With HSE06 on r2SCAN geometries, we obtain for the recoil ejection of Cl from the surface of bare buckled-dimer Si(100)-p(2×2) + Cl (10.2 nm⁻²) (Cl recoil perpendicular to and away from the surface, outermost site, 1 Cl–Si surface bond, cell area 1.18 nm², 0 K) (remark: the same calculation in r2SCAN missed its lab check on differences between elements' cohesive energies) an energy required to fully detach neutral Cl without re-optimisation of any atomic positions of 4.30 eV.

Calculations on the recoil ejection of HfCl from the surface of chlorinated monoclinic HfO2(-111) with 2.3 terminal and 6.9 bridging Cl per nm² (kick away from the surface along its normal, on HfCl as a whole, 5 Hf-O and 1 Hf-Cl anchoring bonds, Hf 2.30 Å below the topmost atom, 1.31 nm² cell, 0 K) with r²SCAN (remark: not checked against measurements) yield a ΔE for removal of neutral HfCl to infinity (all atoms frozen) of 19.43 eV.